Calculated properties

optB88-vdW//rev-vdW-DF2 run on reaction H2O2* → 2 OH* on Rh(111) precovered with 2.5 Me-amd per nm², 1.57 nm² cell, Me-amd: N,N'-dimethylacetamidinate (remark: not checked against measurements) finished: reaction energy (each species adsorbed separately) = -2.72 eV
r2SCAN+rVV10 run on fluorinated rutile SnO2(110) (9.3 F/nm²), reaction Sn(OiPr)3* + F* + iPrOH(g) → Sn(OiPr)4* + HF(g) at a top Sn atom (originally bonded to 5 O and 1 F), 1.29 nm² slab cell (remark: not checked against measurements; a state may be metastable; crowded by its periodic images; sensitive to the slab's thickness) finished: reaction energy of the ligand's uptake = 0.79 eV
HSE06 ΔSCF on r2SCAN+rVV10 geometries run on clean m-HfO2(-111), N atom (bonded to 3 F, and to Hf of the surface) of intact adsorbed NF3, adsorption density 0.76 nm⁻² (remark: not checked against measurements; at best metastable, as a reacted form is lower; less sure, as electrons probably drifted into a level that the hole pulls down) finished: core-level N 1s binding-energy shift (relative to N bonded to 3 F in gaseous NF3) = -1.04 eV
HSE06 on r2SCAN geometries run on amorphous phase of In-Ga-Zn-O with 10:1:1 cation stoichiometry, In atom (bonded to 6 O at 2.13 to 2.36 Å), defect-free, melt-quenched sample 5 (remark: such values missed their lab check, which had only other elements; a learned potential made the glass) finished: quadrupole coupling C_Q of ¹¹⁵In = -143 MHz
PBE0-D3(BJ) on r2SCAN+rVV10 geometries run on amorphous SiOₓ with x = 1.75 (modelled as Si40O70), reaction Si-Si + NH3 → Si-NH2 + H-Si of one molecule with one Si-Si bond, at one 2.32 Å bond picked as typical, with the attacked Si bonded to 3 O and 1 Si, and the leaving Si to 2 O and 2 Si at angles of 106°, 106° and 117° to the bond (remark: the glass is a bond-switching model) finished: calculated gap of the cell at Γ (before the molecule comes) = 6.75 eV, calculated gap of the cell at Γ (with the molecule beside it, before it reacts) = 6.76 eV, calculated gap of the cell at Γ (in the product) = 7.11 eV
r2SCAN-D4/SMD//B3LYP-D4 run on Si-Si bond-breaking attack of HF2⁻(aq) on the SiH2(SiH3)-SiH3 cluster model of silicon, no further explicit waters, etchant at 1 mol/L, associative path (remark: this method missed its lab check; with so few waters the barrier may be far off) finished: Gibbs energy barrier at 25 °C (largest rise from the reactants or any minimum reached first) = 76.0 kJ/mol, log10 of the Eyring rate per bond in s⁻¹ (25 °C, 1 mol/L of etchant) = -0.5
PBEsol on HSE06 geometries run on corundum (Al2O3), substitutional Ca impurity at the Al site (CaAl), charge +1, spin 1, about C1 symmetry, nucleus: Al with 6 O at 1.80 to 2.05 Å, 2.0 Å from the atom with the most spin, mean of 2 alike finished: quadrupole coupling eQVzz/h of ²⁷Al = 5.01 MHz, net spin on the atom (in its Voronoi cell) = -0.005 electrons
PBEsol run on α-cristobalite SiO2(101) slab bearing 4.9 single silanols (≡Si-OH) per square nanometer of surface, band of the rock of CH2 bonded to C and Mo (one mode per cell) at the reacting site after the step O-MoCl4* + AlEt3 → O-MoEtCl3* + AlEt2Cl (earlier: MoCl5 binds at O-H and loses Cl as HCl), 1.6 nm² per periodic cell (remark: not checked against measurements; another conformer than in r2SCAN+rVV10; the product may have lower forms) finished: infrared intensity (per cell, field normal to the surface) = 0.1 km/mol
LDA on r2SCAN+rVV10 geometries run on wurtzite Al0.67Sc0.33N(0001) film sandwiched between two Mo(110) electrodes under short-circuit boundary conditions, 8 cation planes thick, ordered alloy with zigzag chains of the rarer cation, bcc Mo strained to fit the film, abrupt single-domain model, with 1/3 H added for each outermost cation at its top interface (remark: not checked against measurements) finished: difference between the polarities in the two interfaces' mean electron barrier (polarized up minus down) = 0.00 eV, energy difference between the polarities (polarized up minus down) = -0.35 J/m²
rev-vdW-DF2//r2SCAN+rVV10 run on α-AlF3 (01-12) surface with one additional AlF3 unit on it, ligand transfer F* + Zn(acac)2 → acac* + ZnF(acac), which hands acac to the added Al atom (originally bonded to 5 F), 1.92 nm² slab cell (remark: not checked against measurements) finished: energy of the most strongly bound state found (relative to the separated reactants) = -2.35 eV
r2SCAN+rVV10 run on ordered Ga0.5Al0.5Sb (P-4m2), substitutional vanadium impurity at the Ga site, ordered alloy finished: Bader charge of the V atom (defect charge 0) = 1.04 e, Bader charge of the V atom (defect charge -1) = 0.96 e
ωB97M-V//r2SCAN+rVV10 run on MnCl2 (bulk) (R-3m), etch reaction MnCl2(s) + PEt3(g) → MnCl2(PEt3)(g) (remark: only r2SCAN+rVV10 has a lab check's verdict) finished: overall reaction energy per atom removed = 1.22 eV
HSE06 on r2SCAN geometries run on amorphous phase of In-Ga-Zn-O with 3:2:1 cation stoichiometry, O atom (bonded to 3 In; 2.60 Å from the defect) at interstitial H (charge +1; as a hydroxyl; nearest metals Zn at 2.3 Å, In at 2.4 Å, In at 2.6 Å, In at 2.7 Å and In at 3.5 Å) (remark: such values missed their lab check; a learned potential made the glass) finished: quadrupole coupling C_Q of ¹⁷O = 6.35 MHz
LAK on r2SCAN geometries run on amorphous indium zinc oxide with an atomic In:Zn ratio of 1:2, Zn atom (bonded to 5 O; 3.59 Å from the defect) at an O vacancy with one H 4.2 Å away (charge -1; as H on metal; the missing O was bonded to 2 In and 2 Zn; the metals nearest to the vacant site are In at 1.6 Å, Zn at 2.0 Å, Zn at 2.5 Å, In at 3.1 Å and Zn at 3.3 Å) (remark: such values missed their lab check; a learned potential made the glass; it may ionize in a larger cell; metals trap two of the electrons, and in HSE06 such forms are almost never as stable as charge +1) finished: quadrupole coupling C_Q of ⁶⁷Zn = -17.1 MHz
PBEsol on rescaled r2SCAN geometries run on Ru2Al3 (I4/mmm), free-standing [100] nanowire (d = 0.92 nm), modeled as a periodic Al9Ru6 cell of 15 atoms finished: density of states at the Fermi level = 0.424 states/(eV atom)
PBEsol on HSE06 geometries run on cubic Y2O3, substitutional Sb impurity at the Y site (SbY), charge -3, spin 1/2, on the Y site with 6 O at a mean 2.28 Å, about C2 symmetry, nucleus: Y with 6 O at 2.18 to 2.37 Å, 3.29 Å from the atom with the most spin, mean of 2 alike (remark: this charge is never the stable one) finished: net spin on the atom (in its Voronoi cell) = 0.034 electrons
HSE06-D3(BJ)//r2SCAN+rVV10 run on silicon (001)-2x1 passivated with hydrogen except at the sites involved, reaction C3H7* → H* + C3H6(g) (β-hydride elimination; the group's β H atom goes to the Si atom that bore the alkyl) at the two atoms of one dimer (Si-C3H7 and Si-H), A_cell = 2.36 nm² (remark: its k-points omit Γ, so the gap may be too wide) finished: calculated gap of the thin slab with its surface states (before the step) = 2.40 eV, highest occupied level of the slab (before the step, relative to vacuum) = -5.52 eV, lowest unoccupied level of the slab (before the step, relative to vacuum) = -3.12 eV, calculated gap of the thin slab with its surface states (at the transition state) = 1.60 eV, calculated gap of the thin slab with its surface states (after the step, with any gaseous product gone) = 2.41 eV, highest occupied level of the slab (after the step, with any gaseous product gone, relative to vacuum) = -5.63 eV
PBEsol run on bare copper (111) substrate, band of the antisymmetric deformation of CH3 bonded to N (the lower in wavenumber of 2 such; one mode per cell) at the reacting site after the step SiMe3(NMe2) → SiMe3* + NMe2*, 0.9 nm² per periodic cell (remark: not checked against measurements; the product may have lower forms) finished: infrared intensity (per cell, field normal to the surface) = 0.0 km/mol
HSE06 on r2SCAN geometries run on InGaZnO4 (amorphous, quench rate = 3 K/ps), In atom (bonded to 6 O at 2.07 to 2.27 Å), defect-free, melt-quenched sample 6 (remark: such values missed their lab check, which had only other elements; a learned potential made the glass; the sign means little, as η is near 1) finished: quadrupole coupling C_Q of ¹¹⁵In = 101 MHz
DD-r2SCAN run on β-Si3N4 (P6_3/m), Si on the N site neighboring Si on the N site (SiN–SiN), lowest formation energy configuration for each q (remark: not checked against measurements) finished: relaxation volume (charge -2, Fermi level at the valence band top) = 22.4 Å³, relaxation volume (charge -2, Fermi level at the conduction band bottom) = 17.9 Å³, slope of the formation energy with tensile biaxial strain in the (001) plane (charge -2, Fermi level at the valence band top) = -517 meV/%, slope of the formation energy with tensile strain under uniaxial stress along [100] (charge -2, Fermi level at the valence band top, minimum over orientations) = -411 meV/%, slope of the formation energy with tensile strain under uniaxial stress along [100] (charge -2, Fermi level at the valence band top, maximum over orientations) = 189 meV/%
HSE06 run on GaN, substitutional Zn impurity at the Ga site neighboring a substitutional Al impurity at the Ga site (ZnGa–AlGa), charge 0, spin 1/2, about C1 symmetry, nucleus: Al with 4 N at 1.86 to 1.91 Å, part of the defect, 3.83 Å from the atom with the most spin finished: quadrupole coupling eQVzz/h of ²⁷Al = -2.67 MHz, field-gradient asymmetry η = 0.61, net spin on the atom (in its Voronoi cell) = -0.001 electrons
r2SCAN run on O at an interstitial site in amorphous In-Zn oxide (In:Zn = 2:1 at. ratio), where at net charge 0 the defect is a peroxide dumbbell, its two O ends bound to In at 2.21/2.37 Å and 2.18/2.18 Å respectively (remark: a learned potential made the glass; not checked against measurements, and a related check on crystals missed; a single hole may be bound too weakly; one site in one model; includes a lasting rearrangement of the glass) finished: transition level below conduction band (0/-1) = 0.07 eV, transition level below conduction band (-1/-2) = 0.77 eV, transition level above valence band (0/-1) = 0.84 eV, transition level above valence band (-1/-2) = 0.14 eV
HSE06 run on hexagonal La2O3 (P-3m1), Ni on La's site, charge -2, spin 1/2, about C1 symmetry, nucleus: La with 7 O at 2.37 to 2.75 Å, 4.63 Å from the atom with the most spin finished: net spin on the atom (in its Voronoi cell) = 0.003 electrons, net p spin on the atom (in its PAW sphere) = 0.001 electrons, net d spin on the atom (in its PAW sphere) = 0.001 electrons, net f spin on the atom (in its PAW sphere) = 0.001 electrons
rev-vdW-DF2 run on SiH3SiH2* on Si-terminated C54-TiSi2(111) with 1.7 preadsorbed C6H6* per nm², slab cell with a surface area of 1.82 nm² finished: net Bader charge on the adsorbate = -0.21 e, work function change on adsorption = 0.04 eV, highest harmonic wavenumber of the adsorbate = 2150 cm-1